DFT results

With DFT (r2SCAN), we obtain for tetragonal Mg4PdIn (space group I4/mcm, #140) a formation energy of -0.29 eV/atom.
Calculations on orthorhombic K2UO3S (space group Immm, #71) with DFT (r2SCAN) yield a formation energy of -2.50 eV/atom.